DFT results

RuGe2 in C2/m / PBEsol / theoretical band gap 0.0 eV
AlPd in P2₁3, #198 / HISS+SOC / theoretical band gap 0.0 eV